r²SCAN run on low-density non-crystalline InGaZnO4 (mass density 5.53 g/cm³), O atom (bonded to 1 In, 1 Ga and 1 Zn; 3.50 Å from the defect) at interstitial H (charge +1; as a hydroxyl; nearest metals Ga at 2.3 Å, In at 2.8 Å, In at 2.9 Å, In at 3.2 Å and In at 3.3 Å) (remark: such values missed their lab check; a learned potential made the glass) finished: nuclear quadrupole coupling constant C_Q of ¹⁷O = 5.76 MHz, η (EFG) = 0.36